First-principles data

Calculations on the (110) cubic YPd6Sn surface (#225) with r²SCAN yield a γ_surf of 1.51 J/m².
With r²SCAN, we obtain for Ti2CrTc3 (Cmmm) a ΔHf of -0.35 eV per atom.
With r²SCAN, we obtain for Nb7Ru6B8 (Immm) a ΔHf of -0.50 eV per atom.
Calculations on tetragonal Ni5AlPb2 (#139) with r²SCAN yield a mass density of 9.47 g/cc, an atomisation energy per atom of 4.16 eV per atom and a density of states at the Fermi energy of 0.544 per eV per atom.